formula & symmetry & system & functional & remark & result & expt. \\
\hline
amorphous In-Ga-Zn-O (In:Ga:Zn = 1:3:2) & - & H atom (neighbours Ga at 1.56 Å (which has 3 O), Zn at 1.92 Å (3 O); nearest O at 2.51 and 2.71 Å) at an O vacancy holding two H (charge +1; as two H on metals; the missing O was bonded to 1 In, 1 Ga and 2 Zn; nearest metals Ga at 1.7 Å, Zn at 1.9 Å, Zn at 2.3 Å, In at 2.8 Å and Zn at 3.5 Å) & DFT-r2SCAN & a learned potential made the glass; this form is never the stable one in HSE06 & net s spin on the atom (in its PAW sphere) 0.014 electrons & - \\
wurtzite-structure AlN containing 6.25 at.% zinc and 2.08 at.% molybdenum relative to total cations & - & unstressed, one Al$_{44}$Zn$_{3}$MoN$_{48}$ SQS, +P to −P along the lowest unconstrained path located, 48 f.u. switched & HSE06 on r²SCAN+rVV10 geometries & - & theoretical band gap (at the transition state) 2.19 eV & - \\
melt-quenched amorphous InGaZnO$_{4}$ (quench rate 270 K/ps) & - & O atom (bonded to 1 In and 2 Ga; to 2 In and 1 Ga without the defect; 3.05 Å from the defect) at interstitial H (charge -1; as H on metal; nearest metals In at 1.8 Å, Zn at 2.1 Å, In at 2.8 Å, Ga at 3.1 Å and Zn at 3.3 Å) & DFT-r2SCAN & not checked against measurements; a learned potential made the glass; usually not the lowest form at this charge; includes a lasting rearrangement of the glass; without the cell's charged background, about 0.2 eV higher per unit of positive charge; with the core hole its sign may differ & initial-state O 1s binding-energy shift (relative to its element's mean in the defect-free film) 0.15 eV; initial-state O 1s binding-energy shift (relative to the same atom without the defect) 0.20 eV & - \\
tetragonal GeO$_{2}$ & - & germanium vacancy neighboring an interstitial hydrogen atom, charge -2, spin 1/2, about Cs symmetry, nucleus: O with 2 Ge at 1.78 Å, 2.79 Å from the atom with the most spin, mean of 2 alike & PBEsol on HSE06 geometries & - & isotropic ¹⁷O hyperfine coupling a -6.30 MHz; axial ¹⁷O hyperfine coupling b (A∥ = a + 2b) -8.49 MHz; net spin on the atom (in its Voronoi cell) 0.054 electrons & - \\
dissociative (e,2e) reaction of gas-phase CHCl$_{2}$I leading to neutral CHClI and the Cl⁺ ion & - & - & ωB97M-V//ωB97X-D3(BJ) & - & thermochemical threshold energy at 0 K 16.15 eV & - \\
layered hexagonal (held flat) Al0.67Sc0.33N with Mg on 2.08% of the cation sites and Ti on 2.08% of the cation sites & - & stress-free, one quasi-random Al30Sc16TiMgN48 cell & DFT (LDA) & not checked against measurements & lattice constant a 3.416 Å; lattice constant c 4.233 Å & - \\
bare W(110) surface & - & Mo(CO)6 adsorbed on a full inhibitor layer of butylamine (bound by BuNH2 → C4H10N* + ½ H2; 6.1 per nm²), slab cell with a surface area of 1.48 nm² & transition-state theory on optB88-vdW//r²SCAN+rVV10 & not checked against measurements; with estimated vibrations & log10 of the rate constant of molecular desorption in s⁻¹ (150 °C) 12.4 & - \\
wurtzite Al0.67Sc0.33N with Ga on 8.33% of the cation sites & - & (0001) film at -2% biaxial strain, one quasi-random Al28Sc16Ga4N48 cell, uniform polarization reversal through the layered hexagonal structure & HSE06 on r²SCAN+rVV10 geometries & not checked against measurements & switching barrier 390.7 meV per formula unit & - \\
gas-phase dissociation Co(CO)2(NO)(CNMe) → Co(CO)(NO)(CNMe) + CO & - & CNMe: methyl isocyanide & B2GP-PLYP-D3(BJ)//ωB97X-D3(BJ) & not checked against measurements & bond dissociation energy at 0 K 1.55 eV & - \\
Cu_6 on TiN(111):NH, with NH in all sites of the next N layer & - & lowest-energy structure found, unreacted with the surface & RPBE & the same calculation in r2SCAN+rVV10 missed its lab check; an idealized termination & binding energy per atom against isolated adatoms (positive if bound) 0.68 eV; energy to detach one atom as an isolated adatom 0.59 eV; energy per atom relative to the bulk metal 1.34 eV; binding energy per atom against free atoms (positive if bound) 1.70 eV; energy to split into adsorbed clusters of 4 and 2 atoms 1.55 eV; energy to split into adsorbed clusters of 3 and 3 atoms 0.72 eV & - \\
4H-SiC & P63mc & Pd on Si's site, in its lowest form at each charge & DD-r²SCAN & not checked against measurements & lowest principal value of the elastic dipole (positive if it expands the crystal) (charge -1, Fermi level at the valence band top) 9.5 eV; middle principal value of the elastic dipole (positive if it expands the crystal) (charge -1, Fermi level at the valence band top) 9.5 eV; highest principal value of the elastic dipole (positive if it expands the crystal) (charge -1, Fermi level at the valence band top) 14.2 eV & - \\
reaction Ir(cod)(Cp)* + O* → Ir(cyclo[CCHCHCHCH])(cod)* + OH* on Ir(211) & - & cod: 1,5-cyclooctadiene & rev-vdW-DF2 & this method missed its lab check & activation barrier from the separately adsorbed reactants 1.32 eV & - \\
gaseous SeHCl & - & - & PBE0-D3(BJ) & - & dipole moment 1.41 D; HOMO energy -7.05 eV; theoretical HOMO-LUMO gap 4.67 eV; zero-point energy 21.8 kJ/mol; standard entropy at 298 K 264 J/(mol K); harmonic wavenumber of the strongest infrared band 430 cm-1 & - \\
gas-phase abstraction Rh(acac)(cod) + OH → Rh(CH3C(O)CHC(CH2)O)(cod) + H2O & - & acac: acetylacetonate, cod: 1,5-cyclooctadiene & ωB97M-V//ωB97X-D3(BJ) & this method missed its lab check on activation energies; part of the path wasn't followed, so the barrier may be higher & activation enthalpy at 298 K (from separated reactants, doublet path) -20.3 kJ/mol & - \\
an extra Ca atom in hydrogenated amorphous silicon carbonitride (SiCN:H) with 39% H & - & charge 0, mean over cells' lowest sites & DFT-r2SCAN & this method missed its lab check; the glass is a bond-switching model & distance from Ca to its nearest atom 2.25 Å & - \\
V_O near the a-SiO$_{2}$/a-InGaZnO$_{4}$ interface, model 2 & - & z = 0.5 Å into a-InGaZnO$_{4}$ (z = 0 at interface 2), bonding neighbors: 2 In, 1 Si & HISS & one site in one model; one charge is only metastable; the defect moves or rebonds away from this site; not converged with the cell's size; a lower structure may be missing; the same calculation in HSE06 missed its lab check & transition level above valence band of amorphous InGaZnO4 (+2/+1) 5.05 eV & - \\
beta-Ga$_{2}$O$_{3}$ & - & silicon atom occupying a gallium lattice site neighboring a gallium vacancy, charge -1, spin 1/2, on the Ga site with 4 O at a mean 1.84 Å and the Ga site with 4 O at a mean 1.84 Å, about Cs symmetry, nucleus: Ga with 4 O at 1.84 Å, 4.24 Å from the atom with the most spin & PBEsol on HSE06 geometries & this charge is never the stable one & quadrupole coupling eQVzz/h of ⁶⁹Ga 17.5 MHz; net spin on the atom (in its Voronoi cell) 0.003 electrons & - \\
bare monoclinic HfO2(-111) & - & ordered monolayer of the phosphonic acid C8H19O3P (R-PO(OH)2 → RPO3H* + H*, R = octyl, H* on a surface anion), 4.58 molecules per nm², 2 per cell & rev-vdW-DF2 & this kind of calculation missed its lab check; such tilts were far too large; a proton has passed between the heads, so the equation gives their average form & mean tilt of the tails from the surface normal 15.5 degrees & - \\
gas-phase reaction W(O)Me4 → W(O)Me3 + Me & - & - & CCSD(T)//PBE0-D3(BJ) & - & bond dissociation enthalpy at 298 K 188.7 kJ/mol & - \\
H$_{2}$O(ad) + O(ad) → 2 OH(ad) on (0001)-oriented Co & - & - & harmonic transition-state theory on RPBE//rev-vdW-DF2 & a lower minimum lies just before the saddle & log10 of the forward rate constant in s⁻¹ (200 °C, per site at unit coverages) 8.8; log10 of the forward rate constant in s⁻¹ (300 °C, per site at unit coverages) 9.4; log10 of the forward rate constant in s⁻¹ (400 °C, per site at unit coverages) 9.7 & - \\
bare Si0.5Ge0.5(100), with buckled dimers (p(2×2)) & - & recoil ejection of Si from the surface, kick 25° from the outward normal at a random open azimuth to the Si atom, which has 3 Si-Ge bonds to the surface and lies 0.88 Å below the highest atom, 1.22 nm² cell at 0 K & r²SCAN molecular dynamics & not checked against measurements; from the kinematics of one elastic head-on hit from behind, so not a sputtering threshold & minimum He ion energy to give the threshold recoil 15.2 eV; minimum Ne ion energy to give the threshold recoil 6.82 eV; minimum Ar ion energy to give the threshold recoil 6.85 eV; minimum Kr ion energy to give the threshold recoil 8.83 eV; minimum Xe ion energy to give the threshold recoil 11.4 eV; minimum electron energy to give the threshold recoil 78.9 keV & - \\
diamond cubic Si & Fd-3m & Al on Si's site next to N on Si's site, in its lowest form at each charge & DFT-r2SCAN & - & lowest principal value of the elastic dipole (positive if it expands the crystal) (charge 0) -13.6 eV; middle principal value of the elastic dipole (positive if it expands the crystal) (charge 0) -13.6 eV; highest principal value of the elastic dipole (positive if it expands the crystal) (charge 0) -12.7 eV & - \\
D022 Al$_{3}$Hf & No. 139 & Strukturbericht D0_22 & DFT-PBEsol & not checked against measurements & squared Drude plasma energy (along a) 24.6 eV²; squared Drude plasma energy (along c) 21.1 eV² & - \\
Mo$_{2}$N & No. 141 & - & DFT-r2SCAN & - & bulk modulus 318 GPa & Mo2N (phase not stated): bulk modulus 301 GPa \\
clean (001) surface of C54-TiSi$_{2}$ & - & MoCl5 adsorbed on a full inhibitor layer of acetic acid (bound by AcOH → C2H3O2* + H*; 3.2 per nm²), slab cell with a surface area of 1.57 nm² & transition-state theory on rev-vdW-DF2//r²SCAN+rVV10 & not checked against measurements; the slab has a lower form; with estimated vibrations & Arrhenius activation energy of molecular desorption (400 °C) 1.45 eV; log10 of the rate constant of molecular desorption in s⁻¹ (250 °C) 5.4; log10 of the rate constant of molecular desorption in s⁻¹ (400 °C) 8.5; log10 of the rate constant of molecular desorption in s⁻¹ (550 °C) 10.5 & - \\
methylated amorphous SiO$_{2}$ with 2.8 × 10¹⁴ Si-CH$_{3}$/cm² and 1.4 × 10¹⁴ OH/cm² (SiOCH model) & - & reaction [C4H10O3Si]H* + Ru(EtCp)2 → [C4H10O3Si]Ru(EtCp)* + EtCpH (Ru(EtCp)2 = bis(ethylcyclopentadienyl)ruthenium) at a full inhibitor layer of butyltrihydroxysilane (bound by Si(nBu)(OH)3 → SiC4H11O3* + H*; 2.8 per nm²), less one molecule per cell,, 1.45 nm² surface unit cell, gas-phase pressure of 10 Pa & transition-state theory on r²SCAN+rVV10 & not checked against measurements; an unconfirmed saddle; one patch of a glass that a learned potential made; the slab may have a lower form; with estimated vibrations & Arrhenius activation energy of the reaction from the adsorbed state (250 °C) 1.66 eV; log10 of the prefactor of the reaction from the adsorbed state in s⁻¹ (250 °C) 12.9; log10 of the rate constant of the reaction from the adsorbed state in s⁻¹ (250 °C) -3.1; log10 of the reverse rate constant in s⁻¹ (250 °C) 9.2; log10 of the reaction probability per collision (250 °C) -15.7 & - \\
monoclinic Hf$_{0.5}$Zr$_{0.5}$O$_{2}$, space group P21/c, doped with strontium (3.12% of cation sites) and containing 1.56% compensating oxygen vacancies & - & film constrained in plane to the (001) net of the polar phase, biaxially strained by -1%, own lowest-energy orientation, alloy modeled by one Zr$_{16}$Hf$_{15}$SrO$_{63}$ SQS & DFT-PBEsol & not checked against measurements & mean static permittivity (at fixed strain) 19.0; static permittivity normal to the film (at fixed strain, with its long axis along the film's normal and its twofold axis in the film's plane) 16.2; mean optical permittivity 5.11; lowest principal static permittivity (at fixed strain) 15.8; middle principal static permittivity (at fixed strain) 20.3; highest principal static permittivity (at fixed strain) 20.9 & - \\
Pca2₁ ZrO$_{2}$ with 6.25% Sc on cation sites, compensated by vacancies on 1.56% of O sites & - & (111) film, -2% biaxial strain, Zr$_{30}$Sc$_{2}$O$_{63}$ SQS cell, single domain, axis 1 = long axis, axis 3 ∥ P (fluorite reference) & DFT-r2SCAN & not checked against measurements & piezoelectric constant d33,f of a clamped film (along its normal) -3.15 pm/V & - \\
amorphous In-Ga-Zn oxide (In:Ga:Zn = 4:2:3) & - & Zn atom (with a share of the trapped electrons; neighbours O at 1.95, 1.98 and 2.13 Å; nearest metal In at 2.72 Å; 1.77 Å from the defect) at an O vacancy (charge 0; the missing O was bonded to 3 In and 1 Zn; nearest metals Zn at 1.8 Å, In at 2.1 Å, In at 2.6 Å, In at 2.7 Å and Ga at 3.1 Å) & r²SCAN ΔSCF & not checked against measurements; a learned potential made the glass & core-level Zn 2p binding-energy shift (relative to its element's mean in the defect-free film) -0.16 eV & - \\
BHOC(CF$_{3}$)(CHC(CF$_{3}$)(O)) on Ru(0001) & - & - & rev-vdW-DF2 & some starts fell apart, so it may be short-lived & net Bader charge on the adsorbate -1.06 e; work function change on adsorption (one adsorbate per 1.59 nm²) 0.21 eV; highest harmonic wavenumber of the adsorbate 3067 cm-1 & - \\
TaCp(NH)(CO) adsorbed on N-terminated ε-TaN(10-11) & - & - & rev-vdW-DF2 & - & net Bader charge on the adsorbate -0.98 e; work function change on adsorption (one adsorbate per 1.12 nm²) -0.45 eV; highest harmonic wavenumber of the adsorbate 3390 cm-1 & - \\
transition state of the gas-phase abstraction Ru(PhEt)(chd) + CH3 → Ru(cyclo[C(CH2CH2)CHCHCHCHCH])(chd) + CH4 & - & doublet path; PhEt: ethylbenzene, chd: 1,3-cyclohexadiene & ωB97X-D3(BJ) & - & C-H distance (breaking bond) 1.32 Å; C-H Mayer bond order (breaking bond) 0.53; C-H distance (forming bond) 1.36 Å; C-H Mayer bond order (forming bond) 0.54 & - \\